Simulation summary

Q: What does HSE06+SOC give for the a-Ti0.62(Si,Ge)0.38/Si0.5Ge0.5 junction (sample 1) with one Ge atom of the amorphous film (site 7, next to 8 Ti and 1 Si) replaced by As?
A: The segregation energy E_seg from the bulk is -1.49 eV and the ΔΦ_Bn is 0.0119 eV.

Task: estimate the PET-MAD (a learned potential) result for a Σ7 twist (111) grain boundary in Rh with H in hole 1 and S in hole 3 and H for its roomy atom and P for its tight atom.
Answer: segregation energy per defect -0.808 eV and grain boundary expansion 0.780 Å

Task: estimate the PET-MAD (a learned potential, unrelaxed) result for S for Ge in plane 1 (site 3, with 1 Ti and 3 Si as neighbours) at a contact of amorphous Ti0.50(Si,Ge)0.50 on Si0.5Ge0.5, sample 21.
Answer: segregation energy E_seg from the bulk -1.49 eV

Q: What does HSE06 (our DFT code) give for an oxygen adlayer on an Ir(111) slab strained by +1%?
A: The adsorption energy ΔE_O at θ = 1/4 ML is -1.25 eV and the work function change at 1/4 ML is 0.57 eV.

Task: estimate the PET-MAD (a learned potential) result for O adsorbed on monolayer Pt on Ru/Os(0001) under +4.5% strain.
Answer: adsorption energy ΔE_O at θ = 1/4 ML -1.96 eV, differential O adsorption energy from 1/4 to 1/2 ML -1.46 eV, O adsorption energy (θ = 1/2 → 1 ML) -0.423 eV and perpendicular O vibrational frequency at 1/4 ML 376 cm⁻¹

Q: What does PET-MAD (a learned potential) give for O on Mo–W–Mo(110) under +6% strain?
A: The adsorption energy ΔE_O at θ = 1/4 ML is -4.91 eV, the differential O adsorption energy from 1/4 to 1/2 ML is -4.86 eV, the O adsorption energy (θ = 1/2 → 1 ML) is -4.32 eV and the perpendicular O vibrational frequency at 1/4 ML is 417 cm⁻¹.

Q: What does PET-MAD (a learned potential) give for the Ru (10-11) GB with B at both interstitial site 1 and the small-volume substitutional site?
A: The segregation energy per defect is -0.975 eV and the grain boundary expansion is 1.04 Å.

Task: estimate the PET-MAD (a learned potential) result for a Σ5(210) Cu grain boundary with C at interstitial sites 1 and 3 (2-fold supercell).
Answer: segregation energy per defect -0.312 eV, GB energy 0.622 J m-2 and grain boundary expansion 0.622 Å

Q: What does PET-MAD (a learned potential) give for a (20-21) grain boundary in Ru with O at interstitial sites 1 and 2?
A: The segregation energy per defect is -1.30 eV, the GB energy is -0.915 J m-2 and the grain boundary expansion is 0.685 Å.

Q: What does a tunnelling model on r2SCAN (VASP, relaxed) give for As for Si in plane 2 (site 1, with 4 Si as neighbours) at a contact of amorphous Ti0.33Si0.67 on Si, sample 1?
A: The log₁₀ of the contact resistance-area product in Ω·cm² is -9.31.

Task: estimate the r2SCAN (VASP, relaxed) result for C for Si in the film (site 1, with 1 Ni and 3 Si as neighbours) at a contact of amorphous Ni0.50Si0.50 on Si, sample 3.
Answer: segregation energy E_seg from the bulk -0.139 eV, ΔΦ_Bn -0.0347 eV and volume expansion caused by the dopant -12.3 Å^3

Task: estimate the PET-MAD (a learned potential) result for a single B hop via Si⁰-Si²⁺-O (Si(111)/SiO2 interface, model A, entry no. 60, r(Si-Si) = 2.39 Å, θ(Si-O-Si) = 147°, strain ε = -3.1%).
Answer: energy difference for the hop (final minus initial) 0.762 eV and activation energy for migration 1.15 eV

Q: What does HSE06 (CP2K, on a learned potential's structure, spin orbit: False) give for P hopping along Ge(for Si³⁺)-O-Si⁴⁺ at a Si(111)/SiO2 interface, model A (across 25: Si-O-Si 142°) at -5.0% strain?
A: The E_f (relative to the atom in c-Si) is 1.62 eV and the energy difference for the hop (final minus initial) is 1.39 eV.

Q: What does MP2 (PySCF, basis: jun-cc-pV(Q+d)Z) give for the oxidative addition of the H3Si–SiH3 bond to Al(SH)?
A: The overall reaction energy is -98.15 kJ/mol and the ΔE_ST of the inserting species is 216.12 kJ/mol.

Task: estimate the DFT-r2SCAN result for a Σ3(112) grain boundary in W with S for its roomy atom, in a 4-fold cell.
Answer: segregation energy per defect -0.337 eV, grain boundary expansion 0.395 Å and area-specific resistance 1.257 fΩ m²

Task: estimate the PET-MAD (a learned potential) result for the elementary silicon diffusion step across the O–Sn–O unit, with Si(IV) replaced by Sn, at the SiO2-on-Si(110) boundary (structural model B, around site 1, 123° and 124° Si–O–Si bridges).
Answer: E_f (relative to the atom in c-Si) 2.49 eV and energy difference for the hop (final minus initial) -2.78 eV

Q: What does the mean of r2SCAN and BEEF-vdW give for oxygen on a monolayer of Ru on Ir(111) (remark: may be unconverged)?
A: The work function change at 1/4 ML is 0.17 eV.

Task: estimate the a tunnelling model on HSE06+SOC result for the B-for-Si substitution in layer 2 of a-Ti0.50Si0.50/Si interface sample 11 (site 1, NN: 1 Ti + 4 Si).
Answer: log₁₀ of the contact resistance-area product in Ω·cm² -8.62

Q: What does PET-MAD (a learned potential) give for As hopping along Si⁰-Si²⁺-O at a rough Si(001)/SiO2 interface (entry 27: Si-Si 2.45 Å, Si-O-Si 142°)?
A: The E_f (relative to the atom in c-Si) is 1.27 eV and the activation energy for migration is 1.98 eV.

Q: What does PET-MAD (a learned potential) give for bismuth hopping along O-Si⁴⁺-O at the -1.2%-strained Si(110)/SiO2 interface (model A, around site 17, Si-O-Si bond angles of 135° and 117°)?
A: The E_f (relative to the atom in c-Si) is 2.07 eV and the energy difference for the hop (final minus initial) is 1.79 eV.

Task: estimate the r2SCAN (our DFT code, four layers) result for an oxygen adlayer on a Re(0001) slab strained by +2%.
Answer: adsorption energy ΔE_O at θ = 1/4 ML -3.98 eV, differential O adsorption energy from 1/4 to 1/2 ML -3.86 eV, O adsorption energy (θ = 1/2 → 1 ML) -3.38 eV and perpendicular O vibrational frequency at 1/4 ML 523 cm⁻¹

Task: estimate the PET-MAD (a learned potential) result for oxygen on Ag(111), after 30 L of O2 at 400 K.
Answer: differential adsorption energy ΔE_diff of the last O adatoms -1.42 eV and mean adsorption energy of oxygen -1.43 eV

Q: What does r2SCAN (our DFT code, unrelaxed, k points: 4) give for Ga_Ge on the film side of the a-Ti0.50(Si,Ge)0.50/Si0.5Ge0.5 contact (sample 4, site 3, neighbors: 4 Ti + 2 Ge + 1 Si)?
A: The segregation energy E_seg from the bulk is -0.395 eV and the ΔΦ_Bn is 0.053 eV.

Task: estimate the PET-MAD (a learned potential) result for atomic oxygen on the Al(111) surface following a 10 L O2 exposure at 450 K.
Answer: differential adsorption energy ΔE_diff of the last O adatoms -5.81 eV and mean adsorption energy of oxygen -5.80 eV